the gas-phase dissociative ionization e⁻ + BH2 → BH⁺ + H + 2 e⁻ | r2SCAN-D4//ωB97X-D3(BJ) (remark: not checked against measurements) | thermodynamic threshold energy at 0 K: 13.28 eV
gas-phase ion-pair formation e⁻ + SiH3(SiMe3) → SiH3⁻ + SiMe3⁺ + e⁻ | ωB97M-V//ωB97X-D3(BJ) (remark: not checked against measurements) | thermodynamic threshold energy at 0 K: 8.01 eV
gas-phase ion-pair formation e⁻ + SiF3(hfac) → SiF2(hfac)⁺ + F⁻ + e⁻, hfac: hexafluoroacetylacetonato | r2SCAN-D4//ωB97X-D3(BJ) (remark: not checked against measurements) | thermodynamic threshold energy at 0 K: 9.08 eV
gas-phase electron-impact dissociative ionization WF3Cl3 + e⁻ → Cl⁺ + WF3Cl2 + 2e⁻ | B2GP-PLYP-D3(BJ)//ωB97X-D3(BJ) (remark: not checked against measurements) | thermodynamic threshold energy at 0 K: 15.64 eV
the gas-phase dissociative electron attachment e⁻ + TaHCl2 → TaHCl + Cl⁻ | B2GP-PLYP-D3(BJ)//ωB97X-D3(BJ) (remark: not checked against measurements; a ground state's spin is unsure) | thermodynamic threshold energy at 0 K: 1.82 eV
gas-phase negative ion formation via e⁻ + TiH3(SH) → TiH2(SH)⁻ + H | B2GP-PLYP-D3(BJ)//ωB97X-D3(BJ) (remark: not checked against measurements) | thermodynamic threshold energy at 0 K: 0.95 eV
gas-phase ion-pair formation e⁻ + SnCl2(OMe) → SnCl(OMe)⁺ + Cl⁻ + e⁻ | r2SCAN-D4//ωB97X-D3(BJ) (remark: not checked against measurements) | thermodynamic threshold energy at 0 K: 7.60 eV
the gas-phase dissociative ionization e⁻ + BiI3 → BiI2 + I⁺ + 2 e⁻ | PBE0-D3(BJ)//ωB97X-D3(BJ) (remark: not checked against measurements) | thermodynamic threshold energy at 0 K: 12.34 eV
gas-phase dissociative electron attachment e⁻ + C6HF5 → C6HF4⁻ (SMILES Fc1[c]cc(F)c(F)c1F) + F, parent molecule: pentafluorobenzene | ωB97M-V//ωB97X-D3(BJ) (remark: not checked against measurements) | thermodynamic threshold energy at 0 K: 2.85 eV
gas-phase ion-pair formation e⁻ + HfCp2F → HfCpF⁺ + Cp⁻ + e⁻ | r2SCAN-D4//ωB97X-D3(BJ) (remark: not checked against measurements) | thermodynamic threshold energy at 0 K: 9.18 eV
Br-atom loss on electron ionization of gaseous CBr3 (products: CBr2⁺ + Br + 2 e⁻) | CCSD(T)//ωB97X-D3(BJ) (remark: not checked against measurements) | thermodynamic threshold energy at 0 K: 11.06 eV
the gas-phase dissociative electron attachment e⁻ + BH(OEt) → BH + OEt⁻ | B2GP-PLYP-D3(BJ)//ωB97X-D3(BJ) (remark: not checked against measurements) | thermodynamic threshold energy at 0 K: 3.60 eV
dissociative electron capture by gaseous SnF2Cl2 to give SnF2Cl + Cl⁻ | PBE0-D3(BJ)//ωB97X-D3(BJ) (remark: not checked against measurements) | thermodynamic threshold energy at 0 K: -0.02 eV
gas-phase dissociative ionization e⁻ + Zr(MeCp)Me → ZrMe⁺ + MeCp + 2 e⁻ | PBE0-D3(BJ)//ωB97X-D3(BJ) (remark: not checked against measurements) | thermodynamic threshold energy at 0 K: 10.64 eV
the gas-phase dissociative ionization e⁻ + GaBr3(NHMe2) → GaBr2(NHMe2) + Br⁺ + 2 e⁻ | ωB97M-V//ωB97X-D3(BJ) (remark: not checked against measurements) | thermodynamic threshold energy at 0 K: 15.52 eV
gas-phase dissociative ionization e⁻ + Mo(EtCp)(CO)2 → Mo(CO)2 + EtCp⁺ + 2 e⁻ | PBE0-D3(BJ)//ωB97X-D3(BJ) (remark: not checked against measurements; a ground state's spin is unsure) | thermodynamic threshold energy at 0 K: 12.13 eV